First-principles data

Compound & Symmetry & System & Method & Remark & Result \\
\hline
ordered Ge0.875Sn0.125 & P-43m, cubic & - & MACE-MPA-0 (machine-learned potential) & - & E_f 0.0 eV atom⁻¹ \\
Ga2Al2BSb5 & R3m, rhombohedral & - & PBEsol & - & cell volume per atom 27 Å^3/atom \\
CaCoS2O8 & C2/m, monoclinic & - & HSE06 & - & min. O–1NN distance 1.446 Å; maximum distance from O to its first-shell neighbors 1.481 Å \\
tantalum tungsten rhenium sulfide TaW2ReS8 & Cm, monoclinic & - & r2SCAN-L & doubtful: it includes the strain energy of another functional's geometry & E_f -0.8 eV atom⁻¹ \\
Ir-Mn compound Ir4Mn & R-3m, rhombohedral & - & N12 & not the ground state & D(E) averaged from about 0.2 eV below to about 0.2 eV above EF 1.095 states/eV per atom; spin polarization near EF 1.50 %; maximum site-projected spin moment 1.001 μB \\
tungsten aluminum oxide WAlO4 & Immm, orthorhombic & pressure: 20 GPa & r2SCAN & doubtful: the cells may differ in a second way, such as a distortion that only some of them made, so their differences needn't come from the stated change & D(E) averaged from about 0.4 eV below to about 0.4 eV above EF 0.460 states/eV per atom \\
BaTl2MoWO8 & R3m & - & mBJ & - & calculated smallest direct gap 4.362 eV \\
Mg2Pb3Se3S2 & Imm2, orthorhombic & under uniaxial strain of -0.75% in the [100] direction & HSE06 & - & cell volume per atom 25 Å^3/atom \\
Cu3AuPd6 & C2 & on the lattice of Cu3AuAg6 & PBEsol & doubtful: the average over energy may be far from the value at the Fermi level itself, and can even change the other way & D(E) averaged from about 0.2 eV below to about 0.2 eV above EF 1.170 states/eV per atom \\
La3Rh2ZnGa2 & Amm2 & - & HSE06 & - & calculated energy band gap 0.0 eV \\
ordered ScP0.5Sb0.5 & P63/mmc, hexagonal & in the Sc2PBi lattice & HISS+SOC & - & calculated energy band gap 0.0 eV \\
ordered W0.5Mo0.5 & Cmm2, orthorhombic & - & WC & - & D(E) averaged from about 0.2 eV below to about 0.2 eV above EF 0.565 states/eV per atom \\